Calculated properties

Crystal	Space group	Case	Method	Remark	Result
SrCa2WN4	Pmn21	-	r2SCAN meta-GGA	signs depend on the cell's orientation	piezoelectric strain constant d15 3.9 pC/N; piezoelectric strain constant d24 6.6 pC/N; piezoelectric strain constant d31 26.6 pC/N; piezoelectric strain constant d32 6.6 pC/N; piezoelectric strain constant d33 -47.2 pC/N
HgCu2SiS4	No. 121	electrons	HSE06 with spin–orbit coupling	-	maximum PF/τ at 300 K 4.7 ×10¹⁰ W/(m K² s); maximum PF/τ at 600 K 15 ×10¹⁰ W/(m K² s); maximum PF/τ at 900 K 29 ×10¹⁰ W/(m K² s)
Hf2Sb2S7	No. 44	-	r2SCAN meta-GGA	-	refractive index for polarisation parallel to the a-axis 2.858; refractive index nb (E ∥ b) 3.326; index of refraction for c-polarized light 2.418
SnCoNb	No. 216	-	HSE06 with spin–orbit coupling	-	intrinsic electron or hole concentration at 900 K 9.3e+16 cm^-3